Simulation summary

TiVC2 (space group R-3m) | r2SCAN | free-carrier plasma frequency 4.84 eV | RMS Fermi velocity 4.65 ×10⁵ m/s | electrical resistivity times electron MFP 10.4 ×10⁻¹⁶ Ω m² | smallest principal plasma frequency 4.78 eV | maximum Drude plasma frequency 4.95 eV | resistivity–mean free path product along the best axis 9.77 ×10⁻¹⁶ Ω m²